DFT results

InS (P6₃/mmc) by MACE-MPA-0+D3(BJ) (machine-learned potential) → Hill shear modulus 23.72 GPa, Hill-averaged Young's modulus 58.98 GPa, elastic tensor component C11 84.44 GPa, elastic tensor component C12 30.26 GPa, elastic tensor component C13 10.69 GPa, elastic tensor component C33 75.71 GPa
GaAgY₂ (P4/mmm), at p = 6 GPa by DFT-PBEsol → DOS within ~0.2 eV of EF 0.644 states/eV per atom, average band velocity magnitude at EF 3.433 10⁵ m/s
WSSe, sheet, -2.4% biaxial strain in its plane by WC → calculated Eg 1.7 eV
Au₃AgO₂ (R-3m) by DFT-PBEsol → elastic tensor component C13 68.19 GPa, elastic tensor component C33 89.62 GPa, elastic tensor component C44 5.60 GPa, ν (Hill average) 0.436, longitudinal wave velocity of the polycrystalline aggregate 2.772 km s⁻¹, vt (polycrystal) 0.930 km s⁻¹